K3AgAu2Cl6 in C2/m; PBEsol+D3(BJ) (remark: doubtful: it includes the strain energy of another functional's geometry); KAuCl2–KAgCl2 mixing energy (C2/m endmembers as reference) -0.932 meV per atom